DFT results

monoclinic In1 Se2 in C2/m, no. 12, 2D form, 2L by HSE03 => ionization energy 5.94 eV